Calculated properties

crystal; space group; case; method; result
trigonal Si3 Zr5; #162; Al dopant on a Si site (Al_Si), substitution level 1/18; LDA; density of electronic states g(E) within roughly 0.4 eV on either side of the Fermi level 0.543 states/eV per atom
tetragonal Co1 Pt4; #87; (110) surface plane, d_slab = 4.3 Å; HSE06; "density of electronic states g(E) within roughly 0.2 eV on either side of the Fermi level 0.467 states/eV per atom; spin polarisation near the Fermi level -29.37 %; maximum spin magnetic moment on a single atom 2.522 μB"
lanarkite (Pb2SO5); -; -; r2SCAN; average distance from S to its 4 nearest neighbors 1.486 Å
tetragonal Co1 Fe1 Mn2; #119; (100) surface plane, d_slab = 5.2 Å; MEAM (force field); E_surf 1.92 J/m^2